r2SCAN+rVV10//rev-vdW-DF2 run on SiH₃Cl* dissociation into SiH₂Cl* and H* on the Si-terminated (112) surface of tetragonal WSi₂ with 18.5 preadsorbed W atoms per nm², surface cell area 1.24 nm² (remark: the same calculation in rev-vdW-DF2 missed its lab check on clean surfaces' barriers; an adsorbed state may be short-lived; the surface itself rearranges; the layer rearranges into a higher form than its reference, and a lower one may exist; the layer is metastable; only an estimate, as no saddle converged; a reactant or product has no intact minimum) finished: reverse activation barrier from the separately adsorbed products = 1.61 eV
optB88-vdW//rev-vdW-DF2 run on step Si₃H₈* + F* → SiH₃SiH₂SiH₂* + HF* on Si-terminated TaSi₂(10-12) at a pre-existing F coverage of 15.7 per nm², surface cell area 1.53 nm² (remark: the same calculation in rev-vdW-DF2 missed its lab check on clean surfaces' barriers; the surface itself rearranges; the layer rearranges into a lower form than its reference; the layer has a lower arrangement that the search missed; the barrier may be far too high, as the path may not begin at the reactant's lowest pose; the layer rearranges into a higher form than its reference, and a lower one may exist; the search may have missed a lower arrangement of the layer; may include a further rebuilding of the surface) finished: reverse activation barrier from the separately adsorbed products = 1.89 eV
RPBE//rev-vdW-DF2 run on elementary step *CH₃CH₂I → *CH₃CHI + *H on Rh(111) in the presence of 1.9 adsorbed MeCp per nm², surface cell area 1.57 nm² (remark: an adsorbed state may be short-lived; only an estimate, as no saddle converged; further bonds break past the saddle; the top lies below the separated reactants or products) finished: reverse activation barrier from the separately adsorbed products = -0.27 eV
r2SCAN+rVV10//rev-vdW-DF2 run on the reaction CHC* → C2* + H* on Ru(0001) precovered with 11.8 F per nm², 1.02 nm² cell (remark: the same calculation in rev-vdW-DF2 missed its lab check on clean surfaces' barriers; the layer rearranges into a higher form than its reference, and a lower one may exist) finished: reverse activation barrier from the separately adsorbed products = 0.50 eV